Crystal; System; Method; Restoring force on the fluorine atom at t = 6.05 fs [eV/Å]; Restoring force on the fluorine atom at t = 13.16 fs [eV/Å]; Restoring force on the fluorine atom at t = 20.34 fs [eV/Å]; Restoring force on the fluorine atom at t = 31.04 fs [eV/Å]; Restoring force on the fluorine atom at t = 44.13 fs [eV/Å]
initially bare Al(100), then modified (added F: 9.4 per nm²); recoil ejection of F from the surface, kick along the outward normal to the F atom, which has 1 F-Al bond to the surface and is outermost, 1.27 nm² cell at 0 K, one trajectory after a recoil of 8.417 eV; r2SCAN molecular dynamics; 4.47; 3.78; 2.96; 1.56; 0.65